* ordered Cs₀.₇₅Rb₀.₂₅PbBr₃ in #229: HSE (remark: doubtful: the cell and its end members may not have kept one structure) ΔE_mix vs. Pm3̄m CsPbBr₃ and Pm3̄m RbPbBr₃ -0.026 meV atom⁻¹